Simulation summary

crystal	system	method	mean length of the bonds involved in the stretch [Å]	longitudinal Cartesian force constant between the bonded atoms [eV/Å²]	HB length (H...O) [Å]
(101)-oriented alpha-cristobalite SiO2 with 4.9 Q3 Si-OH surface sites per nm²	band of the O-H stretch of weakly hydrogen-bonded OH bonded to Si (the lower in wavenumber of 2 such; one mode per cell) at the reacting site before the step O-H* + RuCp2 → O-Ru(C5H5)* + CpH, 1.6 nm² surface cell	r²SCAN+rVV10	0.968	47.1	2.30